Computed values

We ran DFT (PBEsol) on MgLaAuGe2 in I-4m2 and found that its ρ_0λ along c is 8.360 10⁻¹⁶ Ω m², its Hill-averaged Poisson ratio is 0.341, its polycrystalline longitudinal elastic wave velocity v_l is 3.884 km s⁻¹, its shear sound speed (polycrystalline) is 1.908 km s⁻¹ and its Debye temperature (elastic) is 232.6 K.